Computed values

hexagonal Ti6CoGa2 (P-62m) by r²SCAN+rVV10 -> average DOS within approximately ±0.4 eV of the Fermi level 1.093 states/eV per atom
orthorhombic MgZrRh (Pnma), (001) facet, film thickness 8.2 Å by r²SCAN+rVV10 -> vacuum work function 3.51 eV
tetragonal Cs2UO4 (I4/mmm), (100) facet, film thickness 6.6 Å by r²SCAN -> electron affinity 2.49 eV
V5Au (Cmmm), Ag substituting for Au, 1 in 4 by PET-OMat-S (machine-learned potential) -> substitution energy 1.13 eV